DFT results

Q: What does LAK ΔSCF on r²SCAN geometries give for a Si atom (bonded to 4 O at 1.61 to 1.63 Å; 3.5 Å into the amorphous SiO2 from the electrode's outer plane) in a stack of TiN(001)/a-HfO2/a-SiO2/TiN(001) with 1.7 nm⁻² of excess O (remark: atoms' shifts narrowly missed their lab check; one small model of the interface; the oxide's binding energies are probably too high)?
A: The core-level Si 2p binding energy (from the Fermi level, calibrated to one measured line) is 103.13 eV.

Q: What does HSE06 ΔSCF give for the mean line of the regular Si atoms inside the Si in a stack of SiO2/Si(110) (model 2) (remark: one small model of the interface)?
A: The core-level Si 2p binding energy (from the valence band maximum of Si, calibrated to one measured line) is 99.14 eV.

Task: estimate the r²SCAN ΔSCF on HSE06 geometries result for the mean line of the regular Si atoms inside the amorphous SiO2 on the channel's lower face in a stack of HfO2/SiO2 (Al-doped) on Si(001) (remark: one small model of the interface; includes this model's interface dipole).
Answer: core-level Si 2p binding energy (from the valence band maximum of Si, calibrated to one measured line) 103.38 eV

Q: What does PBEsol ΔSCF on HSE06 geometries give for the mean line of the regular Si atoms inside the amorphous SiO2 in a stack of SiO2 on a 4H-SiC(1-100) substrate (remark: one small model of the interface; includes this model's interface dipole)?
A: The core-level Si 2p binding energy (from the valence band maximum of 4H-SiC, calibrated to one measured line) is 102.30 eV.